Simulation summary

disilicon dinitride oxide in Cmc2_1, #36
functional: DD-r2SCANH
excess of the smallest direct bandgap over the fundamental bandgap at the DD-r2SCANH level: 0.00 eV

CoCr2O8 in P-1
functional: r2SCAN+U
total magnetic moment per atom: 0.00 μ_B/atom

NaZnGa in Imma, #74
functional: r2SCAN meta-GGA
average volume per atom: 18.7 Å3/atom

lutetium oxyhydroxide in R-3m, #166
functional: r2SCANh
calculated direct band gap: 5.41 eV
crystallographic density Dx: 7.81 g cm⁻³
energy above the convex hull of competing phases: 37 meV atom⁻¹

KAgO in I4/mmm, #139
functional: r2SCANh
E_form: -0.87 eV/atom

KLa3GeS3 in R3m, #160
functional: r2SCAN+rVV10
E_form: -1.92 eV/atom

α-molybdenum disilicide, (110) surface
functional: r2SCAN meta-GGA
work function: 4.09 eV
experiment: MoSi2 (I4/mmm): work function = 4.5 eV (approximate mid-value of reported values)

huntite-type gadolinium iron borate
functional: r2SCAN+U
largest local moment: 6.90 μB
μ_0M_s: 0.00 T
energy gain of the FM state over the most stable alternative spin configuration: -16 meV per magnetic atom

LiAlV4O6 in C2, #5
functional: r2SCAN+U
average volume per atom: 9.5 Å3/atom

vanadium triiodide in R-3, #148
functional: r2SCAN meta-GGA
crystallographic density Dx: 4.77 g cm⁻³
cohesive energy (E_coh): 2.82 eV/atom
experiment: density = 5.21 g/cm³ (rhombohedral)

Pt5Sn in Cmmm
functional: DFT (PBE)
G: 48 GPa
tensile modulus: 134 GPa

thallium calcium bromide in Pnma, #62
functional: r2SCAN meta-GGA
crystallographic density Dx: 4.77 g cm⁻³
energy above the convex hull of competing phases: 10 meV atom⁻¹
cohesive energy (E_coh): 3.43 eV/atom

Mg5TeO6(TeO3)2 in P1
functional: HSE06 hybrid DFT
calculated direct band gap: 4.79 eV

Hf2ICl5 in Amm2
functional: r2SCAN meta-GGA
calculated bandgap energy: 0.34 eV

TlAgCuF5 in C2/c, #15
functional: r2SCAN meta-GGA
calculated bandgap energy: 0.19 eV

Cs2LiCeI6 in Fm-3m, #225
functional: r2SCAN+U
remark: the magnetic order is undecided
total magnetic moment per atom: 0.10 μ_B/atom

AcAgO2 in R-3m, #166
functional: r2SCANh
average volume per atom: 21.2 Å3/atom

La2MgTiO6 in R-3
functional: HSE06 hybrid DFT
calculated direct band gap: 5.02 eV

LiFeMo3Cl12 in P312, #149
functional: r2SCAN+U+rVV10
total magnetic moment per atom: 0.06 μ_B/atom

Ag2HfCl6 in P-31c, #163
functional: HSE06 hybrid DFT
calculated direct band gap: 3.92 eV

ZnVO3 in Cmcm, #63
functional: DFT (PBEsol)
E_form: -2.01 eV/atom

Cs2TlBi in C2/c, #15
functional: DFT (PBE)
total magnetic moment per atom: 0.00 μ_B/atom

NaLi2N in P6_3/mmc, #194
functional: r2SCAN meta-GGA
crystallographic density Dx: 1.83 g cm⁻³
energy above the convex hull of competing phases: 233 meV atom⁻¹
cohesive energy (E_coh): 2.34 eV/atom

YCdGa in P6_3mc, #186
functional: r2SCAN meta-GGA
average volume per atom: 22.4 Å3/atom

Fe2Ga5 in P4/mbm
functional: r2SCAN meta-GGA
crystallographic density Dx: 7.52 g cm⁻³
energy above the convex hull of competing phases: 63 meV atom⁻¹
cohesive energy (E_coh): 3.40 eV/atom
total density of states (TDOS) at EF: 0.31 per eV per atom

NpPt15Al4 in P4/mmm, #123
functional: DFT (PBEsol)
crystallographic density Dx: 18.02 g cm⁻³
total density of states (TDOS) at EF: 1.05 per eV per atom

BaCu2S2 in I4/mmm
functional: HSEsol
E_form: -1.17 eV/atom

YFeSi in P4/nmm, #129, treated as non-magnetic
functional: r2SCAN meta-GGA
crystallographic density Dx: 5.44 g cm⁻³
cohesive energy (E_coh): 4.98 eV/atom
total density of states (TDOS) at EF: 0.773 per eV per atom

Sr2FeRhO6 in I4/m, #87
functional: r2SCAN meta-GGA
crystallographic density Dx: 5.96 g cm⁻³
energy above the convex hull of competing phases: 17 meV atom⁻¹
cohesive energy (E_coh): 5.12 eV/atom
total density of states (TDOS) at EF: 0.38 per eV per atom

K3TiS4 in C2/m, #12
functional: r2SCAN+rVV10
calculated bandgap energy: 0.78 eV

potassium hexachloroniobate(V) in P-6c2, #188
functional: r2SCAN+rVV10
average volume per atom: 30.2 Å3/atom

SrThV2O8 in I-4m2, #119
functional: r2SCAN meta-GGA
crystallographic density Dx: 5.12 g cm⁻³
energy above the convex hull of competing phases: -48 meV atom⁻¹
cohesive energy (E_coh): 6.54 eV/atom